Calculated properties

Within rev-vdW-DF2//r²SCAN+rVV10, the etch step (*C)3Si• + Cl2(g) → (*C)3SiCl + Cl(g) (the dangling bond taking Cl from Cl2) on H/4H-SiC(0001) at a coverage of one H on every surface Si site (0.98 nm² supercell) (remark: r2SCAN+rVV10 missed its lab check on barriers; no saddle was found; on the hexagonally stacked one of this polytype's two terraces; semilocal DFT tends to lower or remove radicals' barriers) is found to have an overall barrier (largest rise from any state to a later one, desorption included) of 0.39 eV. Within RPBE, an isolated Ta adatom at the A step of stepped Pd(111) (square microfacet) (remark: the same calculation in r2SCAN+rVV10 missed its lab check on barriers; the adatom is metastable, as it's lower once it enters or rearranges the surface; the slab's magnetism may be an artefact) is found to have a hopping barrier on the upper terrace of 0.167 eV, a hopping barrier along the step's foot of 0.829 eV, a barrier for descending the step by a hop, from its upper edge of 1.751 eV, a Ehrlich-Schwoebel barrier by a hop (descent saddle less terrace saddle) of 1.584 eV, a barrier for descending the step by exchange, from its upper edge of 0.319 eV and a Ehrlich-Schwoebel barrier by exchange (descent saddle less terrace saddle) of 0.152 eV. Within r²SCAN+rVV10, tetragonal (P42/nmc) ZrO2 with Mg on 6.25% of the cation sites and W on 6.25% of the cation sites (stress-free, one quasi-random Zr28Mg2W2O64 cell) (remark: not checked against measurements; the tetragonal cell is distorted, and is tetragonal only on average) is found to have a theoretical band gap (counting any defect levels) of 3.3 eV. a bilayer of H-WSeTe (Se-W-Te from the bottom) on H-WSeTe (Te-W-Se from the bottom) in AbA CbC stacking (stacking sequence read from the bottom up, capital letters denote anions) was studied in HSE06 on r²SCAN+rVV10 geometries (remark: not checked against measurements), where its valence band maximum relative to the vacuum above (at Γ) equals -4.461 eV, its share of the valence band maximum on layer 1 from the bottom equals 50 %, its share of the valence band maximum on layer 2 from the bottom equals 50 %, its conduction band minimum relative to the vacuum above (at K) equals -3.109 eV, its share of the conduction band minimum on layer 1 from the bottom equals 50 % and its share of the conduction band minimum on layer 2 from the bottom equals 50 %. Within r²SCAN on r²SCAN+rVV10 geometries, a C atom (bonded to 3 H and C; one of 3 alike) of intact adsorbed GaEt3 on bare W(110) surface (at a coverage of 0.88/nm²) (remark: at best metastable, as a reacted form is lower) is found to have a Bader charge of C (ground state) of -0.02 e, a Bader charge of C (with the core hole, counting its charge) of -1.10 e and an adsorbate's gain of Bader electrons with the core hole (which overstates the charge transfer) of 0.50. Within binary-encounter-Bethe (BEB) theory on G0W0 levels//ωB97X-D3(BJ), gaseous SiOFBr (name: bromofluorooxosilicon) (remark: not checked against measurements) is found to have a total electron-impact ionization cross section at 100 eV of 8.73 Å², a total electron-impact ionization cross section at 200 eV of 7.18 Å², a total electron-impact ionization cross section at 500 eV of 4.34 Å² and a total electron-impact ionization cross section at 1000 eV of 2.66 Å². Within r2SCAN, V_{O}–Y_{Al} in sapphire (alumina) (spin magnetic moments of 1 and 0 μB in charge states -1 and -2, respectively) (remark: the spin is unsure; a lower electronic state was found; such energies were too low in their lab check) is found to have a vertical photoionization energy (electron release from charge -2) of 1.20 eV and a vertical emission energy if radiative (hole capture at charge -2) of 5.95 eV. Within PBEsol on r²SCAN geometries, Na on W's site in W2C in P-31m (rich limits set by the pure elements or spontaneous vacancies, ignoring other compounds) (remark: not checked against measurements) is found to have a solution energy (W-rich, Na from bulk Na) of 2.05 eV and a solution energy (C-rich, Na from bulk Na) of 1.95 eV. Within HSE06, the C_{i} defect in ordered AlSb0.125As0.875 in #216 (ordered alloy) (remark: a lower state may be missing; this method missed its lab check on levels) is found to have a zero phonon line (hole capture at charge -1) of 1.32 eV, a relaxation energy (hole capture at charge -1) of 0.90 eV, a mean phonon energy (hole capture at charge -1) of 26 meV and a classical barrier to nonradiative capture (hole capture at charge -1) of 0.05 eV. Within r2SCAN, a Si dangling bond back-bonded to three N atoms near the interface of Si3N4 on the polar faces of Al0.25Ga0.75N (5.1 Å into the amorphous Si3N4 from interface 2, the N face, (000-1), of Al0.25Ga0.75N against Si3N4, total charge 0, reaction: Si-H → bare Si + H on a nearby anion) (remark: one path at one site in one model; only H's modes are counted; not checked against measurements) is found to have a zero-point correction to the forward barrier (with hydrogen) of -0.067 eV, a zero-point correction to the forward barrier (with deuterium) of -0.048 eV, a zero-point correction to the reverse barrier (with hydrogen) of -0.149 eV, a zero-point correction to the reverse barrier (with deuterium) of -0.106 eV, a zero-point correction to the reaction energy (with hydrogen) of 0.082 eV and a zero-point correction to the reaction energy (with deuterium) of 0.058 eV. the reaction Mo((CH3)3CN)2(N(CH3)2)2* → Mo((CH3)3CN)(N(CH3)2)2* + (CH3)3CN* on Mo/Si-terminated tetragonal MoSi2(110) was studied in harmonic transition-state theory on optB88-vdW//rev-vdW-DF2 (remark: the same calculation in rev-vdW-DF2 missed its lab check on barriers), where its log10 of the forward rate constant in s⁻¹ (200 °C) equals 6.7, its log10 of the forward rate constant in s⁻¹ (300 °C) equals 7.7, its log10 of the forward rate constant in s⁻¹ (400 °C) equals 8.4, its log10 of the backward rate constant in s⁻¹ (300 °C, per site at unit coverages) equals -8.6 and its log10 of the reaction probability per collision from the gas (300 °C) equals 0.0. An O atom (bonded to 2 Hf at 2.06 to 2.11 Å and 1 Zr at 2.07 Å; 2.4 Å from the defect's centre; 3.6 Å into the orthorhombic Hf0.5Zr0.5O2 from the electrode's outer plane that the polarization points away from) at F on O's site (1.4 Å outside the electrode's outer plane that the polarization points away from) in a stack of o-Hf0.5Zr0.5O2 layer with a TiN(111) electrode on each side was studied in LAK ΔSCF on r²SCAN geometries (remark: atoms' shifts narrowly missed their lab check; one small model of the interface; atoms move off their sites; the stack's own moments are left out), where its core-level O 1s binding-energy shift (relative to the same atom without the defect) equals -0.08 eV.